SiO₂-covered Si(110) (model #2), Si atom (bonded to 3 Si at 2.36 to 2.42 Å; 0.0 Å from the defect's centre; 0.9 Å into the Si from the interface) at a Si dangling bond (backed by three Si, a centre of the Pb family) (charge -1; 0.9 Å into the Si from the interface) in a stack / HSE06 ΔSCF (remark: atoms' shifts narrowly missed their lab check; one small model of the interface; the frozen core made Si's shifts 12% too large in test molecules) / core-level Si 2p binding-energy shift (relative to the mean line inside the Si without the defect): -1.52 eV